According to LAK, PdPtSn4 (space group P4/mmm, No. 123) (remark: doubtful: it includes the strain energy of another functional's geometry) has an E_mix (ref. PtSn2 and PdSn2, both Fm-3m) of 7.538 meV per atom.